Computed values

harmonic transition-state theory on RPBE//rev-vdW-DF2 run on AlF2I(ads) → AlFI(ads) + F(ads) on CoAl(110) with mixed Al/Co termination (remark: a bond is so stretched that an adsorbate may be little more than its pieces) finished: log10(k_rev/s⁻¹) at 300 °C, per site at unit coverages = 5.4
harmonic transition-state theory on r2SCAN+rVV10//rev-vdW-DF2 run on HCN(ads) → CH(ads) + N(ads) on Si-terminated PtSi(011) (axes b < a < c) (remark: the same calculation in rev-vdW-DF2 missed its lab check on barriers; the surface itself rearranges; a lower minimum than the products' lies just after the saddle; a much lower path may exist) finished: log10(k_rev/s⁻¹) at 300 °C, per site at unit coverages = 7.2
harmonic transition-state theory on RPBE//rev-vdW-DF2 run on Al(CH3CH(CH2)CH3)3Cl* → Al(CH3CH(CH2)CH3)2Cl* + CH3CH(CH2)CH3* on the Al/Rh-terminated RhAl(110) surface (remark: an adsorbate has partly split) finished: log10(k_rev/s⁻¹) at 300 °C, per site at unit coverages = 2.4
harmonic transition-state theory on r2SCAN+rVV10//rev-vdW-DF2 run on reaction of adsorbed Al(CH3CH(CH2)CH3)2 with adsorbed Ti(CH3)Cl3 to form adsorbed Al(CH3CH(CH2)CH3)2Cl and Ti(CH3)Cl2 on the Al-terminated (110) surface of γ-TiAl (remark: the same calculation in rev-vdW-DF2 missed its lab check on barriers; the energy of spin polarization is rev-vdW-DF2's; only an estimate, as no saddle converged; the slab's lower magnetic state isn't used) finished: log10(k_rev/s⁻¹) at 300 °C, per site at unit coverages = 11.4